Simulation summary

Compound; Space group; Case; Functional; Remark; Result
sapphire (Al2O3); -; tin replacing aluminum, charge -1, atom: Sn with 6 O at 2.16 to 2.40 Å, part of the defect; PBEsol ΔSCF on r2SCAN geometries; such values missed their lab check, which had only other elements; Sn 3d core-level binding energy shift relative to substitutional Sn on the Al site in charge state +1 -2.88 eV
methylated a-SiO2 (SiOCH model) with 2.8 Si-CH3 and 1.4 OH per nm²; -; (dimethylamino)dimethyl(3,3,3-trifluoropropyl)silane adsorbed, A = 1.45 nm² per cell; transition-state theory on r2SCAN+rVV10; "not checked against measurements; one patch of a glass that a learned potential made; the slab may have a lower form"; "activation energy of non-dissociative desorption at 250 °C (Arrhenius) 0.84 eV; log10(ν_des / s⁻¹) for desorption of the intact molecule at 250 °C 18.8; log10[k_des,mol (s⁻¹)] at 150 °C 8.9; log10[k_des,mol (s⁻¹)] at 250 °C 10.8; log10[k_des,mol (s⁻¹)] at 350 °C 12.1; log10[k_des,mol (s⁻¹)] at 450 °C 13.0"
gaseous Hf(NH2)(NMe2)3; -; name: amidotris(dimethylamido)hafnium; B2GP-PLYP-D3(BJ)//ωB97X-D3(BJ); "not checked against measurements; the ion is at best metastable"; "adiabatic electron affinity (EA_a) -0.75 eV; first VDE of the corresponding monoanion 0.33 eV"
CH3CN adsorbed on Ni(111); -; -; detailed balance with unit sticking on rev-vdW-DF2; this method missed its lab check on binding energies; "log10(k_d/s⁻¹) for desorption at 200 °C 0.4; log10(k_d/s⁻¹) for desorption at 300 °C 3.2; log10(k_d/s⁻¹) for desorption at 400 °C 5.2"
(0001)-oriented wurtzite-type Ga0.67Sc0.33N between N-terminated WN(0001) electrodes at zero bias; -; 8 cation planes thick, ordered alloy with zigzag chains of the rarer cation, NiAs-type WN strained to fit the film, abrupt single-domain model, at the interface that the polarization points away from; r2SCAN+rVV10; "not checked against measurements; an electrode reconstructed"; "areal density of contacts between scandium in the film and tungsten in the electrode 10.6 per nm²; shortest Sc(film)–W(electrode) distance 3.61 Å; average contact length d_avg from scandium in the film to tungsten in the electrode 3.72 Å"
In-Ga-O in the amorphous phase (In:Ga at. ratio 1:5); -; "Ga atom (bonded to 4 O; 3.86 Å from the defect) at an O vacancy (charge 0; the missing O was bonded to 4 Ga; nearest metals Ga at 1.3 Å, Ga at 1.6 Å, Ga at 2.3 Å, Ga at 2.3 Å and Ga at 3.4 Å)"; HSE06 on r2SCAN geometries; "such values missed their lab check; a learned potential made the glass"; ⁷¹Ga NMR quadrupolar coupling parameter C_Q -11.9 MHz
bare Ru(0001); -; "reaction Ru(chd)(CO)3 → Ru(chd)(CO)2* + CO* (Ru(chd)(CO)3 = tricarbonyl(1,3-cyclohexadiene)ruthenium) at a full inhibitor layer of butanethiol (bound by BuSH → C4H9S* + ½ H2; 5.7 per nm²), less one molecule per cell,, 1.57 nm² cell, gas at 10 Pa"; transition-state theory on optB88-vdW//r2SCAN+rVV10; "not checked against measurements; from a constrained structure, not a true saddle; other bonds change too; the inhibitors move aside, over an unknown barrier; the top may be a constrained point on the way into the layer; with estimated vibrations"; decadic logarithm of the rate coefficient in s⁻¹ for reaction out of the adsorbed state at 250 °C -3.0
ScAl3; Pm-3m; free-standing 0.71 nm thick (111) film, 3 layers of atoms, upper face decorated with ordered hydrogen adatoms at an areal density of 3.5 nm⁻²; PBEsol on rescaled r2SCAN geometries; this method missed its lab check on elements' work functions; mean work function φ (upper and lower surfaces) 4.22 eV
zinc blende Si0.5Ge0.5; F-43m; phosphorus-hydrogen pair (P_Si–H_i), an ordered alloy, charge +1, spin 1/2, about C3v symmetry, nucleus: Ge with 4 Si at 2.39 to 2.40 Å, 8.27 Å from the atom with the most spin, mean of 3 alike; r2SCAN on HSE06 geometries; this charge is never the stable one; integrated spin magnetization in the atom's Voronoi volume 0.007 electrons
monoclinic HfO2(-111) hydroxylated to 2.3 bridged and 2.3 terminal OH groups/nm²; -; "surface Hf atom (bonded to 6 O, and to F of the adsorbate; 1.6 Å below the adsorbate-free surface's top heavy atom; one of 2 alike) beside intact adsorbed BF3, adsorbed at an areal density of 0.76/nm²"; HSE06 ΔSCF on r2SCAN+rVV10 geometries; "its lab check passed, but had no case like this; less sure for a transition metal in a compound"; binding energy offset of the hafnium 4f7/2 photoemission peak from the substrate's own peak 0.46 eV
InGaZnO4 (amorphous); -; "O atom (bonded to 1 In, 1 Ga and 1 Zn; 3.66 Å from the defect) at an O vacancy (charge 0; the missing O was bonded to 2 Ga and 2 Zn; nearest metals Ga at 1.4 Å, Zn at 1.6 Å, Zn at 2.3 Å, Ga at 2.4 Å and Zn at 3.5 Å)"; LAK on r2SCAN geometries; "such values missed their lab check; a learned potential made the glass"; ¹⁷O QCC (C_Q) 4.60 MHz
the asymmetric 61.9° grain boundary (1 -5 5)/(-7 -1 1) (Σ17) in fcc Ag; -; -; PBEsol; not checked against measurements; E_GB 0.45 J/m2
Ga dangling bond back-bonded to three N atoms near the interface of SiO2 on the polar faces of GaN; -; 0.7 Å into the GaN from interface 1, the Ga face, (0001), of GaN against SiO2, total charge 0, reaction: Ga• + H2 → Ga-H + H; r2SCAN; "one path at one site in one model; the released atom ends up bonded, not free; not checked against measurements"; "ΔE_TS vs. DB⁰ + H2(g) 1.17 eV; E_FS relative to neutral DB + H2(g) 0.53 eV; reaction energy from isolated reactants to isolated products 1.28 eV"
W monomer on Cu(111) with a quarter of the first-layer atoms replaced by Zn; -; -; RPBE; "the same calculation in r2SCAN+rVV10 missed its lab check on metal adatoms; the added element's arrangement is assumed"; adatom binding energy relative to the free atom (negative = bound) -2.708 eV
β-Si3N4(0001) surface with 6.0 NH2 and 6.0 NH groups per nm²; -; "surface N atom (bonded to H and 2 Si; donating an H bond to N; 1.5 Å below the surface's top heavy atom; one of 9 alike)"; r2SCAN on r2SCAN+rVV10 geometries; -; "ground-state Bader charge of N -2.00 e; QTAIM charge of N in the presence of the core hole, including the hole's charge -1.57 e"
CaHfO3 perovskite; -; film orientation: (111), biaxial strain: +2%, SG: P21/c, axes: pseudocubic, a ≤ b ≤ c; LDA; the same calculation in PBEsol on the r2SCAN+rVV10 structure missed its lab check; "optical relative permittivity parallel to a 4.49; ε_∞ along b 4.49; optical-frequency dielectric constant for E ∥ c 4.43"